DFT results

- decomposition of surface-bound CH into carbon and H adatoms on Ru(101̄5): r²SCAN+rVV10//rev-vdW-DF2 (remark: the same calculation in rev-vdW-DF2 missed its lab check) barrier height from the adsorbed reactant to the transition state 0.88 eV
- *CH₃CO → *CH₃C + *O over Mo(321): rev-vdW-DF2 (remark: this method missed its lab check) barrier height from the adsorbed reactant to the transition state 0.24 eV
- decomposition of adsorbed RhCl(PF₃)₂ to adsorbed RhCl(PF₃) and adsorbed PF₃ on Rh(111) with 6.4 preadsorbed Cl atoms per nm², surface cell area 1.57 nm²: optB88-vdW//rev-vdW-DF2 (remark: the same calculation in rev-vdW-DF2 missed its lab check on clean surfaces' barriers; the saddle has no imaginary mode on a rigid slab; the saddle is mainly another motion than the bond's breaking) barrier height from the adsorbed reactant to the transition state 1.22 eV, coverage-induced shift of the transition-state energy from its clean-surface value, both relative to the gas phase 2.35 eV